B3LYP-D4/C-PCM predicts that the first transition state in the aqueous cleavage of the Ge-O bond of Ge(GeH3)(OH)2-OGeH3 (a cluster model of germanium's native oxide) by H3PO4 (3 further explicit waters, etchant at 1 mol/L, associative path; at this point: Ge-O forms and H transfer) has an interatomic distance r(Ge-O) for the bond to the departing group of 1.844 angstrom, an absolute value of the imaginary frequency of 560 1/cm, a Ge-O distance (forming bond) of 3.017 angstrom and an attack angle relative to the bond to the leaving group of 164 degrees.
B3LYP-D4/C-PCM predicts that the third transition state in the aqueous cleavage of the Ge-O bond of Ge(GeH3)2(OH)-OGeH3 (a cluster model of germanium's native oxide) by H3PO4 (3 further explicit waters, etchant at 1 mol/L, associative path; at this point: Ge-O breaks and 2 H transfers) has an interatomic distance r(Ge-O) for the bond to the departing group of 2.688 angstrom and an absolute value of the imaginary frequency of 626 1/cm.
B3LYP-D4/C-PCM predicts that the second transition state in the aqueous cleavage of the Ge-O bond of Ge(GeH3)(OH)2-OGeH3 (a cluster model of germanium's native oxide) by acid hydrolysis with H3O⁺ (3 further explicit waters, etchant at 1 mol/L, associative path; at this point: Ge-O breaks and H transfer) has an interatomic distance r(Ge-O) for the bond to the departing group of 2.320 angstrom and an absolute value of the imaginary frequency of 507 1/cm.
B3LYP-D4/C-PCM gives TS1 for Ge–O cleavage by H<sub>3</sub>PO<sub>4</sub> in the SiGe cluster model GeH(SiH<sub>3</sub>)<sub>2</sub>-OH in aqueous solution (3 further explicit waters, etchant at 1 mol/L, associative path; at this point: Ge-O forms and H transfer) an interatomic distance r(Ge-O) for the bond to the departing group of 1.963 angstrom, an absolute value of the imaginary frequency of 386 1/cm, a Ge-O distance (forming bond) of 2.472 angstrom and an attack angle relative to the bond to the leaving group of 172 degrees.
B3LYP-D4/C-PCM gives the second intermediate of the Ge(OH)–OGeOH cluster (modelling GeO) during acid hydrolysis of its Ge–O bond with H<sub>3</sub>O⁺ in water (3 further explicit waters, etchant at 1 mol/L, associative path; at this point: adduct) an interatomic distance r(Ge-O) for the bond to the departing group of 2.045 angstrom.
B3LYP-D4/C-PCM gives the transition state in the aqueous cleavage of the Ge-O bond of Ge(GeH3)2(OH)-OGeH3 (a cluster model of germanium's native oxide) by HF with H3O⁺ (3 further explicit waters, etchant at 1 mol/L, its parts already together, direct path with no adduct; at this point: Ge-F forms, Ge-O breaks and 3 H transfers) an interatomic distance r(Ge-O) for the bond to the departing group of 2.036 angstrom, an absolute value of the imaginary frequency of 158 1/cm, a Ge-F distance (forming bond) of 2.345 angstrom and an attack angle relative to the bond to the leaving group of 176 degrees.
B3LYP-D4/C-PCM predicts that the second intermediate in the aqueous cleavage of the Ge-O bond of Ge(OH)3-OGe(OH)3 (a cluster model of GeO2) by water (2 further explicit waters, in pure water, associative path; at this point: adduct) has an interatomic distance r(Ge-O) for the bond to the departing group of 1.898 angstrom.
B3LYP-D4/C-PCM gives the fourth transition state in the aqueous cleavage of the Ge-O bond of Ge(OH)<sub>3</sub>-OGe(OH)<sub>3</sub> (a cluster model of GeO<sub>2</sub>) by HF (1 further explicit water, etchant at 1 mol/L, associative path; at this point: Ge-O breaks) an interatomic distance r(Ge-O) for the bond to the departing group of 2.639 angstrom and an absolute value of the imaginary frequency of 69 1/cm.